At the r2SCAN+rVV10 level, tetragonal (P42/nmc) Hf0.5Zr0.5O2:La with La at a cation-site fraction of 6.25% and compensating V_O at an O-site fraction of 1.56% (on a (111) polar-phase template at -2% epitaxial strain, in its own energetically favored orientation, one Hf15Zr15La2O63 quasirandom configuration) (remark: the tetragonal cell is distorted, and is tetragonal only on average) shows an average Bader charge of La of 2.15 e, an average Bader charge of Hf of 2.72 e, an average Bader charge of Zr of 2.69 e and an average Bader charge of O of -1.36 e.
At the HSE06 on r2SCAN+rVV10 geometries level, the tetragonal polymorph of Hf0.5Zr0.5O2 (P42/nmc) with cerium replacing 12.5% of the host cations (cell and ions relaxed to zero stress, single Hf14Zr14Ce4O64 SQS cell) (remark: not checked against measurements) shows a theoretical VBM–CBM gap (counting any defect levels) of 4.11 eV.
According to r2SCAN + one-dimensional multiphonon theory with HSE06 coupling, v_Si in 3C-silicon carbide (total spin moment of 2 μB in the 0 charge state and 3 μB in the -1 charge state, with a metastable structure in the 0 charge state) (remark: may be a broken-symmetry spin state; other routes probably dominate; such values missed their lab check badly, and real capture can be far faster) has a direct MPE hole capture cross section at room temperature (initial charge -1) of 1.1e-17 cm².
At the r2SCAN+rVV10//rev-vdW-DF2 level, IrF3(ads) on Ir(111) (remark: the same calculation in rev-vdW-DF2 missed its lab check) shows a ΔE_ads (negative for stable adsorption) of -4.58 eV and an energy of formation from Ir(s), HF(g) and H2(g) of 0.91 eV.
At the r2SCAN+rVV10//rev-vdW-DF2 level, the reaction Ru(Me-amd)2(CO)2(g) + 2 SiH3Cl(g) → RuSi(s) + 2 CH3NCCH2(g) + SiCl2(g) + 2 HCN(g) + 2 CO(g) + 6 H2(g) (Me-amd: N,N'-dimethylacetamidinate) (remark: this method missed its lab check, putting depositions too far uphill) shows a reaction energy (electronic) of 9.94 eV, a Gibbs free energy of reaction at 200 °C and 1 bar partial pressure of each gas of 2.07 eV, a Gibbs free energy of reaction at 300 °C and 1 bar partial pressure of each gas of 0.69 eV and a Gibbs free energy of reaction at 400 °C and 1 bar partial pressure of each gas of -0.69 eV.
At the optB88-vdW//rev-vdW-DF2 level, the surface step HCOOH* + Br* → HCOO* + HBr* on an Mo(110) slab carrying 5.3 preadsorbed Br atoms per nm² (1.12 nm² surface supercell) (remark: not checked against measurements; the layer rearranges into a higher form than its reference, and a lower one may exist) shows a reaction energy for separately adsorbed reactants and products of 0.86 eV.
According to r2SCAN-D4/SMD//B3LYP-D4 with no outer waters, the aqueous conversion of [VOF3(H2O)]⁻ (distorted trigonal bipyramidal, doublet) to [VOF3(H2O)2]⁻ (octahedral, doublet) (balanced with H2O(l)) (remark: not checked against measurements) has a ΔG°(25 °C) of 11.8 kJ mol⁻¹.
At the LDA level, polar orthorhombic (Pca21) HfO2 ((101) film at +1% biaxial strain, uniform polarization reversal through the tetragonal structure) (remark: not checked against measurements) shows an activation barrier for ferroelectric switching of 73.2 meV per formula unit and a Psp (half the switching charge along c) of 54.6 μC cm⁻².